compound	symmetry	functional	mass that the first step gives off as I [%]
trigonal Ca3PtI4	P-3m1, No. 164	r2SCAN+rVV10	15.4